Compound, Symmetry, Functional, Net moment [μB/atom]
lutetium cobalt silicide LuCoSi, P6_3/mmc, r²SCAN, 0.00
MgMn6Sn6, P6/mmm, r²SCAN, 0.00
KAu, Fm-3m, r2SCAN+rVV10, 0.00
Sb4Te3, R-3m, r2SCAN+rVV10, 0.00
InSb2Se3, P-3m1, r2SCAN+rVV10, 0.00
FH2Lu3O3, P3m1, r2SCAN+rVV10, 0.00
potassium disulfate (K2S2O7), Imm2, HSE, 0.00
lead bismuth sulfide PbBi2S4, R-3m, r2SCAN+rVV10, 0.00
strontium iron ruthenium oxide Sr2FeRuO6, P2_1/c, r2SCAN+U, 0.00
Cd3O14Sb5, R-3m, r²SCAN, 0.00
barium beryllium zinc silicide Ba3BeZn2Si3, P-62m, r²SCAN, 0.00
Li2Co(SO4)F2, P-1, r²SCAN, 0.00
Tl2V2Br5F, P-1, r2SCAN+U+rVV10, 0.00
CaGeO5Zr, P-1, GGA-PBE, 0.00
tantalum tungsten carbide Ta3WC4, I4/mmm, r²SCAN, 0.00
indium thorium telluride InTh2Te6, Immm, r2SCAN+rVV10, 0.00